Calculated properties

At the r2SCAN+rVV10 level, a (010)-oriented surface of LaCrS3 (space group Pnma) (7.5 Å film) shows a largest local magnetic moment (spin contribution) of 2.821 μB.